HSE run on ordered ZrSb₀.₅P₀.₅(11-20) (P6₃/mmc, #194), 7.6 Å thick (remark: doubtful: it includes the strain energy of another functional's geometry) finished: surface energy per unit area = 1.62 J/m2
HSE run on BaAuIn₃(100) (I4mm, #107), 4.7 Å thick (remark: doubtful: it includes the strain energy of another functional's geometry) finished: surface energy per unit area = 0.68 J/m2
r2SCAN+SOC run on PdAg₂(001) (Pnma, #62), 18.1 Å thick (remark: doubtful: it includes the strain energy of another functional's geometry) finished: surface energy per unit area = 1.16 J/m2
optPBE-vdW run on Co₇Ga₃(110) (C2/m, #12), 7.6 Å thick (remark: doubtful: it includes the strain energy of another functional's geometry) finished: surface energy per unit area = 2.06 J/m2
GGA-PBEsol run on SrSb₂(110) (P2₁/m, #11), 12.7 Å thick finished: surface energy per unit area = 0.59 J/m2
GGA-PBEsol run on Y3RhPd2InSn2 (Amm2), (010) surface, 19.9 Å film finished: surface energy per unit area = 1.43 J/m2
r2SCAN+D4+SOC run on In5N4P (R3m), (11-20) surface, 3.6 Å film finished: surface energy per unit area = 0.99 J/m2
PET-OMAD-S (machine-learned potential) run on Ba2AgCu (P21/m), (010) surface, 9.3 Å film finished: surface energy per unit area = 0.43 J/m2
DFT-LDA run on MoIr₃Al₂(101) (P4/mmm, #123), 13.8 Å thick (remark: doubtful: it includes the strain energy of another functional's geometry) finished: surface energy per unit area = 3.00 J/m2
revTPSS run on Ge2STe (R3m), (11-20) surface, 4.0 Å film (remark: doubtful: it includes the strain energy of another functional's geometry) finished: surface energy per unit area = 0.17 J/m2
EAM (force field) run on AgCu₂(101) (I4/mmm, #139), 10.6 Å thick finished: surface energy per unit area = 1.19 J/m2
r2SCAN+SOC run on MgAu₆Zn₅(001) (Immm, #71), 13.1 Å thick (remark: doubtful: it includes the strain energy of another functional's geometry) finished: surface energy per unit area = 0.97 J/m2
DFT-LDA run on CaMgIn (P4/nmm), (100) surface, 4.4 Å film (remark: doubtful: it includes the strain energy of another functional's geometry) finished: surface energy per unit area = 0.80 J/m2
r²SCAN run on RbLiBr2 (Immm), (100) surface, 6.4 Å film finished: surface energy per unit area = 0.27 J/m2
MACE-MPA-0 (machine-learned potential) run on MgY₂Au(110) (P4/mmm, #123), 7.8 Å thick finished: surface energy per unit area = 0.82 J/m2
HSE run on LaSc₂Ga₂(100) (I4/mmm, #139), 8.8 Å thick (remark: doubtful: it includes the strain energy of another functional's geometry) finished: surface energy per unit area = 1.27 J/m2